Formula & Symmetry & Functional & Electron-phonon coupling strength \\
\hline
cubic WH$_{2}$ & Fm$\bar{3}$m & linear response in r²SCAN & 1.29 \\